Calculated properties

Crystal; System; Theory; Remark; Thermodynamic threshold (T = 0 K) [eV]
gas-phase dissociative electron attachment e⁻ + EtSH → CH2SH + CH3⁻; parent molecule: ethanethiol; CCSD(T)//ωB97X-D3(BJ); not checked against measurements; 3.47
gas-phase dissociative electron attachment e⁻ + LaH(vinyl)2 → La(vinyl)2 + H⁻; -; PBE0-D3(BJ)//ωB97X-D3(BJ); not checked against measurements; 2.26